First-principles data

| Compound | Space group | Functional | Remark | Result |
|---|---|---|---|---|
| BaNiF6 | R-3 | HSE | - | calculated E_gap 4.32 eV |
| strontium perchlorate | C2/m | r²SCAN | - | magnetic moment 0.00 Bohr magnetons per atom |
| VNbBr6 | C2 | r2SCAN+U+rVV10 | - | atomic volume 28.1 Å3/atom |
| Co5Pd4H | I4/mmm | r²SCAN | - | formation energy from the elements 0.05 eV atom⁻¹ |
| UV2O6 | P-31m | r2SCAN+rVV10 | - | magnetic moment 0.44 Bohr magnetons per atom |
| ThCr2Si2-type RbCo2Se2 | I4/mmm | r²SCAN | the magnetic order is undecided | modulus of the electron spin polarization P(EF) 0.0 % |
| MgH5B | I-4 | r²SCAN | - | magnetic moment 0.00 Bohr magnetons per atom |
| InK3Br4 | I4/mmm | HSE | - | calculated smallest valence-to-conduction band separation at the same k-point 3.00 eV |